Computed values

Calculations on Cd4MgS3Se2 [Cm] with GW (G₀W₀@r2SCAN) yield a theoretical widest gap near the Fermi level of 2.103 eV and a theoretical gap between filled and empty levels of 2.103 eV. In the lab, undoped SiC (24R, R3m) shows a band gap of 2.73 eV. Calculations on a Cd_Si center (site 1 of 8) in 24R-silicon carbide (4.17% Cd) with r2SCAN yield a theoretical widest gap near the Fermi level of 0.928 eV and a theoretical gap between filled and empty levels of 0.056 eV. With ωB97X, we obtain for a Cd_Sn center in O8SiSn6 [I-4m2] (1 in 12) a theoretical widest gap near the Fermi level of 6.043 eV and a theoretical gap between filled and empty levels of 6.043 eV. With HSE06, we obtain for a Pd_Si center in sinoite (disilicon dinitride oxide) (1 in 24) a theoretical widest gap near the Fermi level of 3.471 eV and a theoretical gap between filled and empty levels of 1.651 eV.